r²SCAN predicts that N on O's site next to Zn on In's site in bixbyite In2O3 in Ia-3 (charge +3, C1 symmetry, local vibrational mode: the highest of 3) (remark: its lab check passed, but had no case like this) has a harmonic ¹⁴N → ¹⁵N isotope shift for the defect N atom of -21.0 cm^-1.
RPBE//r²SCAN+rVV10 gives the reaction AsH3(g) + Cl* → AsH2* + HCl(g) (exchange with a surface group; the molecule's H atom bonds to the surface group's Cl atom, and the rest of the molecule stays on the surface) at a surface Ga atom on otherwise clean 2×2-reconstructed GaAs(111)A (H on an adjacent As, 1.66 nm² surface cell) (remark: not checked against measurements) a reactant adsorption energy (negative if bound) of -0.04 eV, a ΔE_rxn from the separated reactants to the separated products of 0.98 eV, an E(adsorbed products) − E(separated reactants), before desorption of 0.96 eV and a desorption energy of the volatile product of 0.02 eV.
r²SCAN+rVV10 gives the band of the in-plane vibration of H bonded to three Mo (mixed with the up-and-down vibration of H bonded to three Mo; the higher in wavenumber of 2 such; 2 modes per cell) at the reacting site after the step H2 → H* + H* (H2 dissociates at a bond to H) on Mo(110)-(2×1)-O surface, 0.5 ML O in threefold hollows (A_cell = 1.1 nm²) (remark: such values missed their lab check in r2SCAN+rVV10; the product may have lower forms) a mean harmonic wavenumber weighted by IR intensity of 845 cm^-1 and a harmonic vibrational frequency upon H-to-D isotopic substitution of 601 cm^-1.
transition-state theory with Eckart tunneling on CCSD(T)//ωB97X-D3(BJ) gives the gas-phase protolysis WOF4 + CH3CH(CH3)OH → WO(CH3CH(CH3)O)F3 + HF (remark: the same calculation in ωB97M-V missed its lab check on rates; overstated, as the saddle lies below the reactants; its basis overbinds saddles with such heavy atoms, so the barrier is probably too low) a log10 k_HPL at 100 °C (k in cm³/molecule/s) of -13.6, a log10 k_HPL at 200 °C (k in cm³/molecule/s) of -13.9, a log10 k_HPL at 300 °C (k in cm³/molecule/s) of -14.1 and a log10 k_HPL at 400 °C (k in cm³/molecule/s) of -14.2.